Computed values

When an O atom (bonded to 3 In; to 4 In without the defect; 2.72 Å from the defect) at an O vacancy (charge +2; the missing O was bonded to 3 In and 1 Zn; nearest metals In at 2.3 Å, In at 2.7 Å, Zn at 2.7 Å, In at 2.8 Å and In at 3.4 Å) in amorphous In-Ga-Zn oxide (In:Ga:Zn = 5:1:3) is calculated with DFT (r2SCAN) (remark: such values missed their lab check; a learned potential made the glass; includes a lasting rearrangement of the glass), the nuclear quadrupole coupling constant C_Q of ¹⁷O is 4.14 MHz and the electric field gradient asymmetry parameter is 0.65.

When an O atom (bonded to 1 In and 2 Ga; 2.83 Å from the defect) at interstitial H (charge +1; as a hydroxyl; nearest metals In at 2.7 Å, Ga at 2.7 Å, In at 2.7 Å, Ga at 2.8 Å and In at 2.9 Å) in a-InGaO (In:Ga = 1:1) is calculated with HSE06 on r2SCAN geometries (remark: such values missed their lab check; a learned potential made the glass; includes a lasting rearrangement of the glass), the nuclear quadrupole coupling constant C_Q of ¹⁷O is 6.89 MHz.